{"compound": "trigonal Tl4Al4P4Sb3As", "space_group": "P3m1", "method": "DFT-PBEsol", "remark": "doubtful: the cell and its end members may not have kept one structure", "mixing energy relative to TlAlPAs and TlAlPSb in the P3m1 structure [meV/atom]": 5.678}
{"compound": "orthorhombic MnP", "space_group": "Pnma", "system": "(100) slab, 7.7 Å film", "method": "DFT-PBEsol", "average nearest-neighbour interatomic distance [Å]": 2.264, "vertical distance between the film's topmost and bottommost nuclei [Å]": 7.011, "shortest interatomic contact [Å]": 2.257}
{"compound": "WTe2", "system": "Sc substitutional on W (Sc_{W}) in a sheet, 1 in 12", "method": "DFT-PBE", "unit cell dimension a [Å]": 3.603, "separation of the outermost nuclei along the surface normal [Å]": 3.665, "average of the 6 shortest interatomic distances from the doping site [Å]": 2.867, "relative change in area per atom [%]": 2.000}
{"compound": "rhombohedral HgZnTe2", "space_group": "R3m", "system": "(11-20) slab, 11.1 Å film", "method": "DFT-PBEsol", "surface energy [J m⁻²]": 0.22}
{"compound": "orthorhombic TlI", "system": "2D sheet, 1 layer", "method": "DFT (LDA)", "computed smallest valence-to-conduction band gap at the same k-point [eV]": 2.630, "experimental value": "bulk TlI (Cmcm): band gap 2.8 eV"}
{"compound": "rhombohedral perovskite LaAlO3", "method": "DFT-PBE", "hole eff. mass (directional harmonic avg.) [m_e]": 1.634, "maximum zone-centre vibrational frequency of the computational cell [cm-1]": 727.1}
{"compound": "tetragonal LiAuO", "space_group": "I4/mmm", "method": "r2SCAN+SOC", "computed smallest valence-to-conduction band gap at the same k-point [eV]": 1.537}
{"compound": "HfGeSi4N8", "space_group": "Pm", "method": "DFT-PBEsol", "average electron effective mass [m_e]": 0.60}